Compound  Space group  Functional  Energy separation ΔE to the next valence band [eV]
CdSr2BaBr8  #10  r2SCAN+rVV10  0.06
InMg2PN4  #31  DFT (r2SCAN)  0.37
InNaGe2O6  #15  DFT (r2SCAN)  0.08
C20H18N4  #2  r2SCAN+rVV10  1.17
CdBaOTe  #186  r2SCAN+rVV10  0.00
PdCs2I6  #139  r2SCAN+rVV10  0.00
HgCu2SiSe2S2  #42  DFT (r2SCAN)  0.00
Bi3TlO4Br2  #38  DFT (r2SCAN)  0.71